Calculated properties

Q: What does MACE-MPA-0 (machine-learned potential) give for cubic PbHg3S4 (P-43m, #215) (remark: without LO-TO splitting)?
A: The highest phonon wavenumber at q = 0 (without LO–TO splitting) is 229 1/cm.

Task: estimate the SevenNet-l3i5 (machine-learned potential) result for trigonal Sc2In3YN6 (P3m1, #156) (remark: without LO-TO splitting).
Answer: highest phonon wavenumber at q = 0 (without LO–TO splitting) 604 1/cm

Task: estimate the GGA-PBEsol result for monoclinic NaO2I (C2/c, #15) (remark: without LO-TO splitting).
Answer: highest phonon wavenumber at q = 0 (without LO–TO splitting) 626 1/cm

Task: estimate the GGA-PBEsol result for tetragonal TaNi4Al3 (P4/mmm, #123) (remark: without LO-TO splitting).
Answer: highest phonon wavenumber at q = 0 (without LO–TO splitting) 350 1/cm

Task: estimate the MACE-MPA-0 (machine-learned potential) result for rhombohedral Nb3IrNi3Si5 (R3m, #160) (remark: without LO-TO splitting).
Answer: highest phonon wavenumber at q = 0 (without LO–TO splitting) 297 1/cm

Task: estimate the GGA-PBEsol result for tetragonal Pb2CdTe3 (I4/mmm, #139) (remark: without LO-TO splitting).
Answer: highest phonon wavenumber at q = 0 (without LO–TO splitting) 124 1/cm

Task: estimate the PET-OMat-S (machine-learned potential) result for tetragonal EuMg2Ge2 (I4/mmm, #139) (remark: without LO-TO splitting).
Answer: highest phonon wavenumber at q = 0 (without LO–TO splitting) 276 1/cm

Task: estimate the PET-OMat-S (machine-learned potential) result for Ni9AuSn2 (P4/mmm) (remark: without LO-TO splitting).
Answer: highest phonon wavenumber at q = 0 (without LO–TO splitting) 249 1/cm

Q: What does SevenNet-l3i5 (machine-learned potential) give for tetragonal Ir3Ag2Cu2 (I4mm, #107) (remark: without LO-TO splitting)?
A: The highest phonon wavenumber at q = 0 (without LO–TO splitting) is 233 1/cm.

Q: What does SevenNet-0 (machine-learned potential) give for Tl3AsO4 (P-43n) (remark: without LO-TO splitting)?
A: The highest phonon wavenumber at q = 0 (without LO–TO splitting) is 729 1/cm.

Task: estimate the PET-OMat-S (machine-learned potential) result for trigonal Hg5ZnS3Se3 (P3m1, #156) (remark: without LO-TO splitting).
Answer: highest phonon wavenumber at q = 0 (without LO–TO splitting) 287 1/cm

Task: estimate the SevenNet-l3i5 (machine-learned potential) result for rhombohedral Co2Zn2Ni3 (R3m, #160) (remark: without LO-TO splitting).
Answer: highest phonon wavenumber at q = 0 (without LO–TO splitting) 319 1/cm

Task: estimate the PET-OMat-S (machine-learned potential) result for InPS3Se (P1) (remark: without LO-TO splitting).
Answer: highest phonon wavenumber at q = 0 (without LO–TO splitting) 523 1/cm

Q: What does GGA-PBEsol give for tetragonal Au2AgIn (I4/mmm, #139) (remark: without LO-TO splitting)?
A: The highest phonon wavenumber at q = 0 (without LO–TO splitting) is 146 1/cm.

Q: What does LDA give for Li2BeSn (F-43m) (remark: without LO-TO splitting)?
A: The highest phonon wavenumber at q = 0 (without LO–TO splitting) is 404 1/cm.

Task: estimate the PET-OMat-S (machine-learned potential) result for tetragonal WRhNi2 (I4/mmm, #139) (remark: without LO-TO splitting).
Answer: highest phonon wavenumber at q = 0 (without LO–TO splitting) 230 1/cm

Task: estimate the PET-MAD-S 1.6 (machine-learned potential) result for cubic KBaSrO6At (F-43m, #216) (remark: without LO-TO splitting).
Answer: highest phonon wavenumber at q = 0 (without LO–TO splitting) 722 1/cm

Q: What does GGA-PBEsol give for hexagonal LaNbB4 (P6/mmm, #191) (remark: without LO-TO splitting)?
A: The highest phonon wavenumber at q = 0 (without LO–TO splitting) is 765 1/cm.

Task: estimate the GGA-PBEsol result for monoclinic RbTlP (C2/m, #12) (remark: without LO-TO splitting).
Answer: highest phonon wavenumber at q = 0 (without LO–TO splitting) 235 1/cm

Task: estimate the PET-OMat-S+D3(BJ) (machine-learned potential) result for Hf2Pd2GaBi (P-4m2) (remark: without LO-TO splitting).
Answer: highest phonon wavenumber at q = 0 (without LO–TO splitting) 196 1/cm

Q: What does MACE-MPA-0 (machine-learned potential) give for CdZr3N (Cmcm) (remark: without LO-TO splitting)?
A: The highest phonon wavenumber at q = 0 (without LO–TO splitting) is 437 1/cm.

Q: What does PET-OMat-S (machine-learned potential) give for rhombohedral Ti3Mo2C2N3 (R3m, #160) (remark: without LO-TO splitting)?
A: The highest phonon wavenumber at q = 0 (without LO–TO splitting) is 661 1/cm.

Task: estimate the GGA-PBEsol result for cubic TiNb15 (Pm-3m, #221) (remark: without LO-TO splitting).
Answer: highest phonon wavenumber at q = 0 (without LO–TO splitting) 222 1/cm

Task: estimate the GGA-PBEsol result for IrAgS4 (P2/m) (remark: without LO-TO splitting).
Answer: highest phonon wavenumber at q = 0 (without LO–TO splitting) 433 1/cm